With GGA-PBEsol, we obtain for Ga$_{2}$MgGeN$_{4}$ (space group I$\bar{4}$, #82) (+1.5% equibiaxial strain in (110)) (remark: without LO-TO splitting) a highest zone-center phonon of 678 cm-1. Calculations on stannite-type copper manganese tin sulfide (uniaxial [100] strain of -0.75%) with MACE-MPA-0 (machine-learned potential) yield an energy relative to the unstrained cell of 0.113 meV/atom and a uniaxial stress, positive in tension of -0.239 GPa. With r²SCAN, we obtain for CdSiCS (space group P3m1) (-0.5% uniaxial strain along [0001]) a hole mass (harmonic mean over directions) of 0.494 m_e. With r²SCAN, we obtain for Mo$_{3}$TiN$_{2}$ (space group Imm2, #44) a lattice constant a of 4.239 Å, a lattice constant b of 4.261 Å, a lattice constant c of 7.924 Å, a density of 8.441 g/cm³ and a mean distance to the nearest neighbour of 2.092 Å.